Crystal, Symmetry, System, Functional, Remark, Result
monoclinic Al2GeSiO7(010) surface, Cm, film 3.9 angstroms in thickness, PBEsol, doubtful: the cell's symmetry or starting geometry may have kept it from a lower structure, electron affinity 4.52 eV
Sn2Ge2SSe3, Pm, -, GLLB-SC, -, hole conductivity effective mass (directional harmonic mean) 0.483 m_0
orthorhombic ordered Sn0.25Ge0.5Si0.25O2, Cmm2, "neutral Ge vacancy (V_Ge) (site 1 of 2), relative to the pure elements, supercell of 24 atoms", LDA, doubtful: it includes the strain energy of another functional's geometry, E_f 10.49 eV
orthorhombic ordered In0.2Al0.8Sb, Imm2, -, HSE06, -, calculated energy gap 1.57 eV
tetragonal YSi2TaO8, I-4, -, PBEsol, -, hole conductivity effective mass (directional harmonic mean) 1.492 m_0; shear modulus (VRH average) 104.9 GPa; modulus of elasticity (Hill average) 273.6 GPa; second-order elastic constant C11 422.9 GPa; second-order elastic constant C12 188.7 GPa; second-order elastic constant C13 147.5 GPa
monoclinic AlBN2(010) surface, Cm, film 6.8 angstroms in thickness, PET-OMat-S (machine-learned potential), -, surface formation energy 1.46 J m-2
monoclinic ordered GaTe0.25Se0.25S0.5, Cm, -, HSE06@PBE, -, calculated energy gap 1.70 eV
SnSi4C3Ge2, Cm, "As substituting for Ge (site 2 of 2), 1 in 6", AM05, -, electronic density of states near the Fermi level (within about 0.4 eV) 0.187 states/eV per atom